{"compound": "C14H14Cl2CuN2O2", "space_group": "P-1", "method": "r2SCAN+rVV10 shifted to the HSE06 gap", "refractive index at 589 nm for light polarized at 37° to b": 1.62, "refractive index (589 nm, 44° from c)": 1.82, "refractive index n at 33° from [100] (λ = 589 nm)": 1.90}
{"compound": "Y₃Ge₂S", "space_group": "No. 71", "method": "DFT-r2SCAN", "Drude plasma frequency [eV]": 3.49, "root-mean-square Fermi velocity [×10⁵ m/s]": 5.19, "ρλ [×10⁻¹⁶ Ω m²]": 22.3, "lowest plasma frequency ω_p [eV]": 2.75, "largest principal plasma frequency [eV]": 3.89, "ρ_0λ along the best axis [×10⁻¹⁶ Ω m²]": 19.0}
{"compound": "SrCaCr2O8", "space_group": "I-4m2", "method": "r2SCAN + spin-orbit coupling", "magnitude of the valence-band spin splitting [meV]": 0.00, "conduction-band spin splitting Δ_c [meV]": 0.00}
{"compound": "GdCuSnTe3", "space_group": "Cmcm", "method": "r2SCAN+rVV10", "electric field gradient V_zz at Gd [×10²¹ V/m²]": -5.16, "η_Q(Gd)": 0.08, "Gd quadrupolar coupling constant C_Q (absolute value) [MHz]": 158, "max. NQR freq. (Gd) [MHz]": 79.3, "electric field gradient V_zz at Cu [×10²¹ V/m²]": 0.53, "η_Q(Cu)": 0.29}
{"compound": "Hf4PN3", "space_group": "P63/mmc", "method": "DFT-HSE06", "computed E_g (with SOC) [eV]": 0.00}
{"compound": "Mg₁₄GaBi", "space_group": "No. 38", "method": "DFT-r2SCAN", "average volume per atom [Å^3/atom]": 22.6}
{"compound": "NaPuO₂(CO₃)", "space_group": "No. 194", "method": "DFT-r2SCAN", "E(VB) − E(VB−1) in the spin channel of the valence-band maximum [eV]": 0.00}
{"compound": "Pr₂Fe₁₂P₇", "space_group": "No. 143", "method": "DFT-r2SCAN", "largest local spin moment inside an atomic sphere, neglecting 4f moments [μ_B]": 2.71}
{"compound": "BaMg2Sn2O7", "space_group": "I4/mmm", "method": "DFT-r2SCAN", "minimum Sn–O interatomic distance [Å]": 2.02, "minimum Mg–O interatomic distance [Å]": 2.09, "minimum Ba–O interatomic distance [Å]": 2.93}
{"compound": "La₂Cu", "space_group": "No. 139", "method": "DFT-r2SCAN", "average QTAIM atomic volume of La [Å³]": 30.2, "average QTAIM atomic volume of Cu [Å³]": 26.4}
{"compound": "ordered TiGa₀.₂Al₀.₈", "space_group": "No. 123", "method": "DFT-r2SCAN", "Ti 3d orbital occupancy per atom": 3.0, "DOS-weighted average of E − E_F over occupied Ti 3d states [eV]": -1.38, "Ga 4s orbital occupancy per atom": 1.1, "DOS-weighted average of E − E_F over occupied Ga 4s states [eV]": -6.93, "Ga 4p orbital occupancy per atom": 2.4, "DOS-weighted average of E − E_F over occupied Ga 4p states [eV]": -3.22}
{"compound": "MnSbSe₃", "space_group": "No. 62", "method": "r2SCAN+rVV10", "magnetic moment on the manganese atom [μ_B]": 3.87, "magnetic moment on the antimony atom [μ_B]": 0.04}
{"compound": "SrPt5Al2", "space_group": "Immm", "method": "DFT-r2SCAN", "small-sphere absorption in water over the 400–700 nm range [μm²/μm³]": 13, "small-sphere absorption in water over the 700–1350 nm range [μm²/μm³]": 5.5}
{"compound": "GaCr₅Se₈", "space_group": "No. 216", "method": "DFT-r2SCAN", "average QTAIM atomic volume of Ga [Å³]": 15.6, "average QTAIM atomic volume of Cr [Å³]": 11.9, "average QTAIM atomic volume of Se [Å³]": 28.0}
{"compound": "Ag₃IrBr₂F₆", "space_group": "No. 12", "method": "DFT-r2SCAN", "minimum Ir–F interatomic distance [Å]": 1.88, "minimum Ag–F interatomic distance [Å]": 2.55, "minimum Ag–Br interatomic distance [Å]": 2.57}
{"compound": "K3Na3HgF8", "space_group": "R-3m", "method": "DFT-r2SCAN", "formation enthalpy [eV atom⁻¹]": -2.65}
{"compound": "BaZnIn₂Ge", "space_group": "No. 44", "method": "DFT-r2SCAN", "Drude plasma frequency [eV]": 3.39, "root-mean-square Fermi velocity [×10⁵ m/s]": 6.75, "ρλ [×10⁻¹⁶ Ω m²]": 31.2, "lowest plasma frequency ω_p [eV]": 2.71, "largest principal plasma frequency [eV]": 4.03, "ρ_0λ along the best axis [×10⁻¹⁶ Ω m²]": 23.3}
{"compound": "Rb₂Li₂HfS₄", "space_group": "No. 12", "method": "DFT-r2SCAN", "average volume per atom [Å^3/atom]": 22.6}
{"compound": "CaLaV₂O₆", "space_group": "No. 6", "method": "DFT-HSE06", "max abs(m) in V atomic spheres [μ_B]": 1.43}
{"compound": "Sr2RhIrSi2", "space_group": "P-4m2", "method": "r2SCAN+rVV10", "bulk modulus [GPa]": 43}
{"compound": "CsH2PO4", "space_group": "P21", "method": "DFT-r2SCAN", "splitting of the top two valence bands [eV]": 0.05}
{"compound": "Pt5Ge", "space_group": "C2/m", "method": "DFT-r2SCAN", "computed E_g (with SOC) [eV]": 0.00}
{"compound": "K2AuPuO6", "space_group": "I4/mmm", "method": "r2SCAN shifted to the HSE06 gap", "refractive index extrapolated to infinite wavelength": 2.51, "high-frequency dielectric constant": 6.31, "real part of the complex refractive index at 589 nm": 3.24, "static electronic birefringence": 0.666, "birefringence Δn at 589 nm": 1.585, "direct-transition absorption onset at α = 1 × 10⁴ cm⁻¹ [eV]": 1.92}
{"compound": "BiMgGa₂O₆", "space_group": "No. 15", "method": "DFT-r2SCAN", "electron effective mass m* [m_0]": 1.30}